Simulation summary

We ran B3LYP-D4/C-PCM with no outer waters on [CrCl₃(OH)(H₂O)₂]⁻(aq) (octahedral coordination, spin quartet) and found that its shortest bond length from Cr to Cl is 2.338 Å, its longest bond length from Cr to Cl is 2.391 Å, its bond length from Cr to hydroxide is 1.890 Å, its shortest bond length from Cr to water is 2.108 Å and its longest bond length from Cr to water is 2.141 Å.